A C atom (bonded to 3 H and C; one of 2 alike) of intact adsorbed ZnEt2 on bare cubic TaN(100), distorted (coverage 0.65 per nm²) was studied in PBEsol ΔSCF on r2SCAN+rVV10 geometries (remark: its lab check passed, but had no case like this; the thin slab distorts; the surface is metastable, as it has a lower form; the slab is probably too thin, so it may be 0.4 eV off), where its C 1s binding energy (referenced to the Fermi level, calibrated to one measured line) equals 285.37 eV. the reaction Ru(acac)2(CO)2* + O* → Ru(acac)2(CO)* + CO2* on Ru(10-15) precovered with 5.9 O per nm² (1.69 nm² cell, acac: acetylacetonate) was studied in harmonic transition-state theory on RPBE//rev-vdW-DF2 (remark: the layer rearranges into a higher form than its reference, and a lower one may exist; the search may have missed a lower arrangement of the layer; the barrier may be too low, as DFT didn't follow the whole path; DFT didn't follow the whole path; may be too fast, as any rise to the separated fragments isn't counted), where its log10 of the forward rate coefficient in s⁻¹ per surface site at 200 °C, for unit coverages of the reactants equals -5.0, its log10 of the forward rate coefficient in s⁻¹ per surface site at 300 °C, for unit coverages of the reactants equals -1.7 and its log10 of the forward rate coefficient in s⁻¹ per surface site at 400 °C, for unit coverages of the reactants equals 0.6. Within LC-ωPBE-D3(BJ)/SMD//B3LYP-D4, the aqueous cleavage of the Si-Si bond of Si(OH)3-Si(OH)3 (a cluster model of silicon) by water (3 further explicit waters, in pure water, an alternative to the lowest path found, associative path) (remark: this method missed its lab check) is found to have a Gibbs free energy barrier at 25 °C (largest rise from the reactants or any preceding minimum) of 136.6 kJ mol⁻¹. Within RPBE//rev-vdW-DF2, the reaction Ti(N(CH3)2)2Cl2* → Ti(N(CH3)2)2Cl* + Cl* on Al-terminated γ-TiAl(110) precovered with 3.7 CH3CH(CH2)CH3 per nm² (slab area 1.37 × 10⁻¹⁴ cm² per cell) (remark: the surface itself rearranges; may include the slab's own magnetism; the layer rearranges into a higher form than its reference, and a lower one may exist; may include a further rebuilding of the surface; getting through the layer probably has a higher barrier; the reactant is unbound in this method, so this means little) is found to have an activation energy (E$_{a}$) relative to the adsorbed reactant state of 4.44 eV.